DFT results

DFT (LDA) gives scandium-doped Hf0.5Zr0.5O2 in the polar Pca2_1 phase, Sc on 6.25% of cation sites with compensating V_O on 1.56% of O sites ((001) film at -2% biaxial strain, one quasi-random Hf15Zr15Sc2O63 cell, single domain, axis 1 the long one and 3 along the polarization as counted from fluorite) (remark: not checked against measurements; functionals disagree widely) an effective thin-film piezoelectric coefficient d33,f (substrate-clamped, along the surface normal) of -1.99 pm/V.